Q: What does PBEsol give for Ta4WRu (P4/mmm)?
A: The formation energy is -0.22 eV atom⁻¹.

Task: estimate the PET-OMat-S (machine-learned potential) result for monoclinic In5Zn2Zr2Hf2 (Pm, monoclinic).
Answer: formation energy -0.23 eV atom⁻¹